First-principles data

## MgPb (Pmma)
GGA-PBE results
volume: 26.8 Å³/atom

## Mn6FeNi7 (P4/mmm)
GGA-PBE results
density of states within about 0.4 eV of the Fermi level: 0.853 states/eV per atom
spin polarisation near the Fermi level: -53.34 %
largest spin moment on one atom: 3.544 μB

## Pb2ZrHfO6 (R3m)
r²SCAN results
volume: 14.4 Å³/atom

## ScTaO4 (Cmc21), at 15 GPa
GGA-PBEsol results
mean electron mass: 1.59 m_e

## Ba2SnTiO6 (P4/mmm), -3% biaxial strain in the (001) plane, other dimensions held
TPSS results
remark: doubtful
mean electron mass: 0.64 m_e

## BaCo2AsPO8 (R3), -3% biaxial strain in the (0001) plane
GGA-PBE results
volume: 12.8 Å³/atom

## PtNi5Ge2Si4 (Pm), -1.5% biaxial strain in the (010) plane
MACE-MPA-0 (machine-learned potential) results
energy relative to the unstrained cell: 4.112 meV/atom
mean in-plane stress, positive in tension: -3.577 GPa

## Si2GeO6 (C2), +3.6% biaxial strain in the (001) plane, other dimensions held
GGA-PBEsol results
energy relative to the unstrained cell: 7.330 meV/atom
mean in-plane stress, positive in tension: 2.601 GPa